Calculated properties

harmonic transition-state theory on optB88-vdW//rev-vdW-DF2 predicts that the reaction cyclo[C(C(C)(CH2))CHCHC(CO)CHCH]* → cyclo[C(C(C)(CH2))CHCHCCHCH]* + CO* on Ru(10-11) (remark: the same calculation in rev-vdW-DF2 missed its lab check on barriers) has a decadic logarithm of the forward rate coefficient in s⁻¹ at 200 °C of 4.4, a decadic logarithm of the forward rate coefficient in s⁻¹ at 300 °C of 6.2, a decadic logarithm of the forward rate coefficient in s⁻¹ at 400 °C of 7.5 and a log10(k_rev/s⁻¹) at 300 °C, per site at unit coverages of 5.1.
harmonic transition-state theory on RPBE//rev-vdW-DF2 gives the fragmentation of adsorbed Al(C2H5)2Cl into Al(C2H5)Cl and C2H5 adspecies on Al-terminated Al3Ta(110) (remark: no saddle was found on the path) a decadic logarithm of the forward rate coefficient in s⁻¹ at 200 °C of 12.6, a decadic logarithm of the forward rate coefficient in s⁻¹ at 300 °C of 12.7, a decadic logarithm of the forward rate coefficient in s⁻¹ at 400 °C of 12.9, a log10(k_rev/s⁻¹) at 300 °C, per site at unit coverages of 11.7 and a reactive sticking coefficient at 300 °C (log10) of -1.5.
harmonic transition-state theory on r²SCAN+rVV10//rev-vdW-DF2 predicts that CHNH(ads) → CH(ads) + NH(ads) on γ-TiAl(110) with Al termination (remark: the same calculation in rev-vdW-DF2 missed its lab check on barriers; the slab's lower magnetic state isn't used) has a decadic logarithm of the forward rate coefficient in s⁻¹ at 200 °C of 10.0, a decadic logarithm of the forward rate coefficient in s⁻¹ at 300 °C of 10.6, a decadic logarithm of the forward rate coefficient in s⁻¹ at 400 °C of 11.1 and a log10(k_rev/s⁻¹) at 300 °C, per site at unit coverages of -3.5.
harmonic transition-state theory on RPBE//rev-vdW-DF2 predicts that the reaction Al(N(CH3)3)* → Al* + N(CH3)3* on Rh(111) has a decadic logarithm of the forward rate coefficient in s⁻¹ at 200 °C of 1.4, a decadic logarithm of the forward rate coefficient in s⁻¹ at 300 °C of 3.5, a decadic logarithm of the forward rate coefficient in s⁻¹ at 400 °C of 5.0 and a log10(k_rev/s⁻¹) at 300 °C, per site at unit coverages of 11.6.
harmonic transition-state theory on RPBE//rev-vdW-DF2 gives the surface reaction Ta(NH)Cl4(ads) → Ta(HCl)NCl3(ads) on N-terminated ε-TaN(10-11) (remark: a bond is so stretched that an adsorbate may be little more than its pieces; the barrier may be too low, as DFT didn't follow the whole path; the barrier may be far too high, as the path may not begin at the reactant's lowest pose) a decadic logarithm of the forward rate coefficient in s⁻¹ at 200 °C of -10.2, a decadic logarithm of the forward rate coefficient in s⁻¹ at 300 °C of -6.0 and a decadic logarithm of the forward rate coefficient in s⁻¹ at 400 °C of -3.1.
harmonic transition-state theory on r²SCAN+rVV10//rev-vdW-DF2 gives H2* → 2 H* on (CH3)3CN-precovered Mo(110) (2.9 (CH3)3CN/nm²) (in-plane cell area 1.75 nm²) (remark: the same calculation in rev-vdW-DF2 missed its lab check on clean surfaces' barriers; an adsorbed state may be short-lived; it may split as it lands) a decadic logarithm of the forward rate coefficient in s⁻¹ at 200 °C of 13.0, a decadic logarithm of the forward rate coefficient in s⁻¹ at 300 °C of 13.0 and a decadic logarithm of the forward rate coefficient in s⁻¹ at 400 °C of 13.0.
harmonic transition-state theory on rev-vdW-DF2 gives the surface reaction Al(N(CH3)2)Br(ads) → Al(N(CH3)2)(ads) + Br(ads) on Al3Sc(111) with Al/Sc termination (remark: this method missed its lab check on barriers) a decadic logarithm of the forward rate coefficient in s⁻¹ at 200 °C of 9.7, a decadic logarithm of the forward rate coefficient in s⁻¹ at 300 °C of 10.4, a decadic logarithm of the forward rate coefficient in s⁻¹ at 400 °C of 10.9 and a log10(k_rev/s⁻¹) at 300 °C, per site at unit coverages of 10.8.
harmonic transition-state theory on r²SCAN+rVV10//rev-vdW-DF2 gives the reaction SiBr2Cl* → SiBr2* + Cl* on Si-terminated C54-TiSi2(111) (remark: the same calculation in rev-vdW-DF2 missed its lab check on barriers) a decadic logarithm of the forward rate coefficient in s⁻¹ at 200 °C of 10.2, a decadic logarithm of the forward rate coefficient in s⁻¹ at 300 °C of 10.6, a decadic logarithm of the forward rate coefficient in s⁻¹ at 400 °C of 10.9 and a log10(k_rev/s⁻¹) at 300 °C, per site at unit coverages of 10.9.
harmonic transition-state theory on r²SCAN+rVV10//rev-vdW-DF2 gives the reaction TiNF3* → TiNF2* + F* on N/Ti-terminated TiN(100) (remark: the same calculation in rev-vdW-DF2 missed its lab check on barriers) a decadic logarithm of the forward rate coefficient in s⁻¹ at 200 °C of -3.3, a decadic logarithm of the forward rate coefficient in s⁻¹ at 300 °C of -0.4, a decadic logarithm of the forward rate coefficient in s⁻¹ at 400 °C of 1.6 and a log10(k_rev/s⁻¹) at 300 °C, per site at unit coverages of 5.2.
harmonic transition-state theory on RPBE//rev-vdW-DF2 gives the reaction Al(CH3)(Cp)* → Al(Cp)* + CH3* on Al/Co-terminated CoAl(110) a decadic logarithm of the forward rate coefficient in s⁻¹ at 200 °C of -2.5, a decadic logarithm of the forward rate coefficient in s⁻¹ at 300 °C of 0.0, a decadic logarithm of the forward rate coefficient in s⁻¹ at 400 °C of 1.7 and a log10(k_rev/s⁻¹) at 300 °C, per site at unit coverages of -2.5.
harmonic transition-state theory on r²SCAN+rVV10//rev-vdW-DF2 predicts that the reaction H2* + Cl* → HCl* + H* on Mo/Si-terminated tetragonal MoSi2(110) (remark: the same calculation in rev-vdW-DF2 missed its lab check on barriers) has a 200 °C forward rate constant per site at unit coverages, log10(k/s⁻¹) of -2.3, a 300 °C forward rate constant per site at unit coverages, log10(k/s⁻¹) of 0.2, a 400 °C forward rate constant per site at unit coverages, log10(k/s⁻¹) of 2.0 and a log10(k_rev/s⁻¹) at 300 °C, per site at unit coverages of 11.4.
harmonic transition-state theory on optB88-vdW//rev-vdW-DF2 predicts that the surface dissociation step SiHF3* + * → SiHF2* + F* on Co/Si-terminated CoSi(100) (remark: the same calculation in rev-vdW-DF2 missed its lab check on barriers) has a decadic logarithm of the forward rate coefficient in s⁻¹ at 200 °C of 5.4, a decadic logarithm of the forward rate coefficient in s⁻¹ at 300 °C of 6.6, a decadic logarithm of the forward rate coefficient in s⁻¹ at 400 °C of 7.4, a log10(k_rev/s⁻¹) at 300 °C, per site at unit coverages of 10.1 and a reactive sticking coefficient at 300 °C (log10) of -0.2.
harmonic transition-state theory on rev-vdW-DF2 gives CH3C(O)O(ads) → CH2C(O)O(ads) + H(ads) on the Ir(211) surface (remark: this method missed its lab check on barriers) a decadic logarithm of the forward rate coefficient in s⁻¹ at 200 °C of -1.7, a decadic logarithm of the forward rate coefficient in s⁻¹ at 300 °C of 0.6, a decadic logarithm of the forward rate coefficient in s⁻¹ at 400 °C of 2.3 and a log10(k_rev/s⁻¹) at 300 °C, per site at unit coverages of 3.5.
harmonic transition-state theory on optB88-vdW//rev-vdW-DF2 gives loss of one H atom from adsorbed Cu(C2H5) to the surface, forming Cu(C2H4)* and H*, on Al-terminated CuAl2(001) (θ phase) (remark: the same calculation in rev-vdW-DF2 missed its lab check on barriers; the barrier may be too low, as DFT didn't follow the whole path) a decadic logarithm of the forward rate coefficient in s⁻¹ at 200 °C of 3.9, a decadic logarithm of the forward rate coefficient in s⁻¹ at 300 °C of 5.4, a decadic logarithm of the forward rate coefficient in s⁻¹ at 400 °C of 6.5 and a log10(k_rev/s⁻¹) at 300 °C, per site at unit coverages of 6.6.
harmonic transition-state theory on rev-vdW-DF2 predicts that the HCl* + O* → OH* + Cl* step on the Si-terminated (10-12) facet of NbSi2 (remark: this method missed its lab check on barriers; the surface itself rearranges) has a 200 °C forward rate constant per site at unit coverages, log10(k/s⁻¹) of 11.1, a 300 °C forward rate constant per site at unit coverages, log10(k/s⁻¹) of 11.1, a 400 °C forward rate constant per site at unit coverages, log10(k/s⁻¹) of 11.2 and a log10(k_rev/s⁻¹) at 300 °C, per site at unit coverages of 4.7.
harmonic transition-state theory on optB88-vdW//rev-vdW-DF2 gives the dissociation of Al(CH3CH(CH2)CH3)3F* into Al(CH3CH(CH2)CH3)2F* and CH3CH(CH2)CH3* on Al/Rh-terminated RhAl(110) (remark: the same calculation in rev-vdW-DF2 missed its lab check on barriers) a decadic logarithm of the forward rate coefficient in s⁻¹ at 200 °C of 5.1, a decadic logarithm of the forward rate coefficient in s⁻¹ at 300 °C of 6.5, a decadic logarithm of the forward rate coefficient in s⁻¹ at 400 °C of 7.6 and a log10(k_rev/s⁻¹) at 300 °C, per site at unit coverages of 1.3.
harmonic transition-state theory on r²SCAN+rVV10//rev-vdW-DF2 predicts that the decomposition of CO2* into CO* and O* over Ni/Si-terminated NiSi(010) (lattice constants ordered b < a < c) (remark: the same calculation in rev-vdW-DF2 missed its lab check on barriers) has a decadic logarithm of the forward rate coefficient in s⁻¹ at 200 °C of 6.7, a decadic logarithm of the forward rate coefficient in s⁻¹ at 300 °C of 7.9, a decadic logarithm of the forward rate coefficient in s⁻¹ at 400 °C of 8.7, a log10(k_rev/s⁻¹) at 300 °C, per site at unit coverages of 1.6 and a reactive sticking coefficient at 300 °C (log10) of 0.0.
harmonic transition-state theory on rev-vdW-DF2 gives the SiHCl* → SiH* + Cl* step on the Si-terminated PtSi(011) slab (axes b < a < c) (remark: this method missed its lab check on barriers) a decadic logarithm of the forward rate coefficient in s⁻¹ at 200 °C of 8.4, a decadic logarithm of the forward rate coefficient in s⁻¹ at 300 °C of 9.1, a decadic logarithm of the forward rate coefficient in s⁻¹ at 400 °C of 9.6 and a log10(k_rev/s⁻¹) at 300 °C, per site at unit coverages of 5.6.
harmonic transition-state theory on rev-vdW-DF2 gives the fragmentation of adsorbed CH2CH into CH2 and CH adspecies on Al-terminated Al3Ti(110) (remark: this method missed its lab check on barriers) a decadic logarithm of the forward rate coefficient in s⁻¹ at 200 °C of 4.3, a decadic logarithm of the forward rate coefficient in s⁻¹ at 300 °C of 5.8, a decadic logarithm of the forward rate coefficient in s⁻¹ at 400 °C of 7.0 and a log10(k_rev/s⁻¹) at 300 °C, per site at unit coverages of 3.9.
harmonic transition-state theory on r²SCAN+rVV10//rev-vdW-DF2 predicts that the reaction SiHN(C(CH3)(NCH3))(CH3)* → SiN(C(CH3)(NCH3))(CH3)* + H* on Ni-terminated δ-Ni2Si(100) (axes b < a < c) (remark: the same calculation in rev-vdW-DF2 missed its lab check on barriers; the surface itself rearranges) has a decadic logarithm of the forward rate coefficient in s⁻¹ at 200 °C of 10.3, a decadic logarithm of the forward rate coefficient in s⁻¹ at 300 °C of 10.9, a decadic logarithm of the forward rate coefficient in s⁻¹ at 400 °C of 11.3 and a log10(k_rev/s⁻¹) at 300 °C, per site at unit coverages of 12.8.
harmonic transition-state theory on RPBE//rev-vdW-DF2 gives the reaction Mo(NH3)F* → MoF* + NH3* on Mo/N-terminated β-Mo2N(001) a decadic logarithm of the forward rate coefficient in s⁻¹ at 200 °C of 10.5, a decadic logarithm of the forward rate coefficient in s⁻¹ at 300 °C of 10.8 and a decadic logarithm of the forward rate coefficient in s⁻¹ at 400 °C of 11.1.
harmonic transition-state theory on rev-vdW-DF2 predicts that the reaction Rh(acac)(CO)2* → Rh(CO)2* + acac* on Si-terminated MnP-type RhSi(011) (axes b < a < c) (acac: acetylacetonate) (remark: this method missed its lab check on barriers) has a decadic logarithm of the forward rate coefficient in s⁻¹ at 200 °C of 11.7, a decadic logarithm of the forward rate coefficient in s⁻¹ at 300 °C of 11.9, a decadic logarithm of the forward rate coefficient in s⁻¹ at 400 °C of 12.0, a log10(k_rev/s⁻¹) at 300 °C, per site at unit coverages of 4.9 and a reactive sticking coefficient at 300 °C (log10) of 0.0.
harmonic transition-state theory on optB88-vdW//rev-vdW-DF2 gives the surface reaction CH3N(C)CH2CCH_ads → CH3N(C)CH2C_ads + CH_ads over Ni(111) (remark: the same calculation in rev-vdW-DF2 missed its lab check on barriers) a decadic logarithm of the forward rate coefficient in s⁻¹ at 200 °C of 0.9, a decadic logarithm of the forward rate coefficient in s⁻¹ at 300 °C of 3.0, a decadic logarithm of the forward rate coefficient in s⁻¹ at 400 °C of 4.5 and a log10(k_rev/s⁻¹) at 300 °C, per site at unit coverages of 6.2.
harmonic transition-state theory on r²SCAN+rVV10//rev-vdW-DF2 predicts that *SiBrI → *SiBr + *I on Mo3Si(110) (Si-terminated) (remark: the same calculation in rev-vdW-DF2 missed its lab check on barriers) has a decadic logarithm of the forward rate coefficient in s⁻¹ at 200 °C of 10.9, a decadic logarithm of the forward rate coefficient in s⁻¹ at 300 °C of 11.2, a decadic logarithm of the forward rate coefficient in s⁻¹ at 400 °C of 11.5 and a log10(k_rev/s⁻¹) at 300 °C, per site at unit coverages of 9.4.
harmonic transition-state theory on r²SCAN+rVV10//rev-vdW-DF2 predicts that the fragmentation of adsorbed Al(C2H5)Cl into AlCl and C2H5 adspecies on Al-terminated RuAl(100) (remark: the same calculation in rev-vdW-DF2 missed its lab check on barriers) has a decadic logarithm of the forward rate coefficient in s⁻¹ at 200 °C of 2.7, a decadic logarithm of the forward rate coefficient in s⁻¹ at 300 °C of 4.4, a decadic logarithm of the forward rate coefficient in s⁻¹ at 400 °C of 5.7 and a log10(k_rev/s⁻¹) at 300 °C, per site at unit coverages of 9.6.
harmonic transition-state theory on r²SCAN+rVV10//rev-vdW-DF2 predicts that CF3(ads) → CF2(ads) + F(ads) on the W(110) surface (remark: the same calculation in rev-vdW-DF2 missed its lab check on barriers; further bonds break past the saddle) has a decadic logarithm of the forward rate coefficient in s⁻¹ at 200 °C of 12.0, a decadic logarithm of the forward rate coefficient in s⁻¹ at 300 °C of 12.1, a decadic logarithm of the forward rate coefficient in s⁻¹ at 400 °C of 12.2 and a log10(k_rev/s⁻¹) at 300 °C, per site at unit coverages of 1.6.
harmonic transition-state theory on r²SCAN+rVV10//rev-vdW-DF2 predicts that the surface dissociation step AlHI2* + * → AlI2* + H* on Al/Ir-terminated IrAl(110) (remark: the same calculation in rev-vdW-DF2 missed its lab check on barriers; a bond is so stretched that an adsorbate may be little more than its pieces) has a decadic logarithm of the forward rate coefficient in s⁻¹ at 200 °C of 11.5, a decadic logarithm of the forward rate coefficient in s⁻¹ at 300 °C of 11.8 and a decadic logarithm of the forward rate coefficient in s⁻¹ at 400 °C of 12.0.
harmonic transition-state theory on r²SCAN+rVV10//rev-vdW-DF2 predicts that CF2O(ads) → CF2(ads) + O(ads) on the Co(0001) surface (remark: the same calculation in rev-vdW-DF2 missed its lab check on barriers) has a decadic logarithm of the forward rate coefficient in s⁻¹ at 200 °C of 7.6, a decadic logarithm of the forward rate coefficient in s⁻¹ at 300 °C of 8.6, a decadic logarithm of the forward rate coefficient in s⁻¹ at 400 °C of 9.3, a log10(k_rev/s⁻¹) at 300 °C, per site at unit coverages of 6.1 and a reactive sticking coefficient at 300 °C (log10) of -3.2.
harmonic transition-state theory on optB88-vdW//rev-vdW-DF2 gives the reaction CH3NH2* → CH3NH* + H* on Si-terminated NiSi2(111) (remark: the same calculation in rev-vdW-DF2 missed its lab check on barriers) a decadic logarithm of the forward rate coefficient in s⁻¹ at 200 °C of 4.6, a decadic logarithm of the forward rate coefficient in s⁻¹ at 300 °C of 6.0, a decadic logarithm of the forward rate coefficient in s⁻¹ at 400 °C of 7.0, a log10(k_rev/s⁻¹) at 300 °C, per site at unit coverages of 2.0 and a reactive sticking coefficient at 300 °C (log10) of -1.8.
harmonic transition-state theory on RPBE//rev-vdW-DF2 predicts that the reaction H2* + Cl* → HCl* + H* on Si-terminated ZrSi2(021) (axes c < a < b) has a 200 °C forward rate constant per site at unit coverages, log10(k/s⁻¹) of 0.3, a 300 °C forward rate constant per site at unit coverages, log10(k/s⁻¹) of 2.6, a 400 °C forward rate constant per site at unit coverages, log10(k/s⁻¹) of 4.2 and a log10(k_rev/s⁻¹) at 300 °C, per site at unit coverages of 9.7.
harmonic transition-state theory on r²SCAN+rVV10//rev-vdW-DF2 gives *SiHBr3 → *SiHBr2 + *Br on TaSi2(10-12) (Si-terminated) (remark: the same calculation in rev-vdW-DF2 missed its lab check on barriers; a lower path, on which other bonds change too, may exist) a decadic logarithm of the forward rate coefficient in s⁻¹ at 200 °C of 8.5, a decadic logarithm of the forward rate coefficient in s⁻¹ at 300 °C of 9.2, a decadic logarithm of the forward rate coefficient in s⁻¹ at 400 °C of 9.7, a log10(k_rev/s⁻¹) at 300 °C, per site at unit coverages of -2.0 and a reactive sticking coefficient at 300 °C (log10) of -3.6.